Calculated properties

InBaAs in Pnma; GGA-PBEsol; bulk modulus: 38 GPa